DFT results

When CuHfZr<sub>2</sub> (P4/mmm, no. 123) is calculated with PBEsol, the incompressibility is 116 GPa. We ran PBEsol on Ag<sub>2</sub>Au<sub>5</sub>Fe (I4/mmm, no. 139) and found that its incompressibility is 157 GPa. We ran r2SCAN on BeCdHgSe<sub>3</sub> (Cm, no. 8) and found that its incompressibility is 58 GPa. We ran r2SCAN on Heusler MnPd<sub>2</sub>Sn and found that its incompressibility is 142 GPa. When AsInK (C2/m, no. 12) (constrained to the RbInAs lattice) is calculated with PBEsol, the incompressibility is 18 GPa. We ran PBEsol on AgCl<sub>6</sub>FrGaK (F-43m, no. 216) and found that its incompressibility is 35 GPa. We ran r2SCAN on Zr5Ga2C3 (R-3m) and found that its incompressibility is 146 GPa. We ran PBEsol on Ca<sub>8</sub>Pd (Fm-3m, no. 225) and found that its incompressibility is 20 GPa.